Computed values

compound & system & theory & elastic strain energy [meV per atom] & uniaxial normal stress (compression negative) [GPa] \\
\hline
β-SiC & +2.4% uniaxial strain along [001], other dimensions held & DFT-LDA & 6.994 & 9.544 \\